a C dangling bond (backed by three Si) with added SH near the interface of Al2O3 on 4H-SiC(0001), 1.1 Å into the 4H-SiC from interface 2, the C face, (000-1), of 4H-SiC against Al2O3 by HISS (remark: one site in one model; the site was built around H, so may be tight; a lower structure may be missing; the passivant doesn't stay bonded at the defect; the defect moves or rebonds away from this site; its depth differs with its charge; not checked against measurements) => binding energy (positive if bound) relative to a free SH radical, charge -1 before and after -1.00 eV, binding energy (positive if bound) relative to a free SH radical (Fermi level at the CBM of 4H-SiC) -0.69 eV